crystal & symmetry & system & method & remark & result \\
\hline
tetragonal beryllium carbonate(101) & I41/acd & - & band alignment in G0W0 (on r2SCAN's bands) & - & ionisation potential of the most stable crystal face from one-shot GW 11.24 eV; G0W0 electron affinity of the most stable surface 1.12 eV \\
monoclinic Th4Ba2LiRbCO3F12(001) & C2/m & - & band alignment in G0W0 (on r2SCAN's bands) & from the mean of two faces 3.4 eV apart; the crystal distorts in a learned potential & ionisation potential of the most stable crystal face from one-shot GW 5.63 eV; depth of the G0W0 quasiparticle conduction band edge below the vacuum level 1.78 eV \\
Na2Si4O9 & Ccc2 & (010) surface & band alignment in G0W0 (on r2SCAN's bands) & - & ionisation potential of the most stable crystal face from one-shot GW 8.13 eV; G0W0 electron affinity of the most stable surface -0.43 eV \\
monoclinic Ac4SbSi2O8Br(100) & P21/m & - & band alignment in G0W0 (on r2SCAN's bands) & - & ionisation potential of the most stable crystal face from one-shot GW 4.79 eV; depth of the G0W0 quasiparticle conduction band edge below the vacuum level 1.24 eV \\
rhombohedral HfLa6PbO12(10-11) & R-3 & - & band alignment in G0W0 (on r2SCAN's bands) & about 0.7 eV more on a face of like energy & ionisation potential of the most stable crystal face from one-shot GW 4.91 eV; depth of the G0W0 quasiparticle conduction band edge below the vacuum level 0.21 eV \\
monoclinic KLaO4(100) & C2/m & - & band alignment in G0W0 (on r2SCAN's bands) & - & ionisation potential of the most stable crystal face from one-shot GW 6.72 eV; depth of the G0W0 quasiparticle conduction band edge below the vacuum level 0.77 eV \\
orthorhombic perovskite strontium hafnate(001) & Pnma & - & G0W0 from r2SCAN, with the vacuum from r2SCAN & from the mean of two faces 1.7 eV apart; about 1.9 eV more on a face of like energy & ionisation potential of the most stable crystal face from one-shot GW 6.45 eV; G0W0 electron affinity of the most stable surface -0.10 eV \\
tetragonal AlSr2O3I(001) & P4/nmm & - & band alignment in G0W0 (on r2SCAN's bands) & - & ionisation potential of the most stable crystal face from one-shot GW 7.76 eV; G0W0 electron affinity of the most stable surface 2.57 eV \\
orthorhombic ZrCaRb2O4(001) & Pbcm & - & band alignment in G0W0 (on r2SCAN's bands) & - & ionisation potential of the most stable crystal face from one-shot GW 2.82 eV; depth of the G0W0 quasiparticle conduction band edge below the vacuum level -3.48 eV \\
trigonal Sn3GeS8(0001) & P-3m1 & - & band alignment in G0W0 (on r2SCAN's bands) & - & ionisation potential of the most stable crystal face from one-shot GW 7.68 eV; depth of the G0W0 quasiparticle conduction band edge below the vacuum level 5.44 eV \\
CsBI4 & F-43m & (100) surface & band alignment in G0W0 (on r2SCAN's bands) & the crystal distorts in a learned potential & ionisation potential of the most stable crystal face from one-shot GW 8.03 eV; G0W0 electron affinity of the most stable surface 3.46 eV \\
orthorhombic sodium sulphate(001) & Fddd & - & band alignment in G0W0 (on r2SCAN's bands) & about 2.2 eV less on a face of like energy & ionisation potential of the most stable crystal face from one-shot GW 9.86 eV; depth of the G0W0 quasiparticle conduction band edge below the vacuum level 0.52 eV \\
rhombohedral SnGaS3Cl(0001) & R-3 & - & band alignment in G0W0 (on r2SCAN's bands) & - & ionisation potential of the most stable crystal face from one-shot GW 8.95 eV; depth of the G0W0 quasiparticle conduction band edge below the vacuum level 5.92 eV \\
hexagonal ScRbO2(0001) & P63/mmc & - & band alignment in G0W0 (on r2SCAN's bands) & - & ionisation potential of the most stable crystal face from one-shot GW 2.58 eV; depth of the G0W0 quasiparticle conduction band edge below the vacuum level -3.42 eV \\
RbTaNb2O8 & Cmc21 & (010) surface & band alignment in G0W0 (on r2SCAN's bands) & - & ionisation potential of the most stable crystal face from one-shot GW 6.52 eV; depth of the G0W0 quasiparticle conduction band edge below the vacuum level 1.67 eV \\
orthorhombic Sn2Se3S(001) & Pmmn & - & band alignment in G0W0 (on r2SCAN's bands) & about 0.4 eV more on a face of like energy & ionisation potential of the most stable crystal face from one-shot GW 6.43 eV; depth of the G0W0 quasiparticle conduction band edge below the vacuum level 5.01 eV \\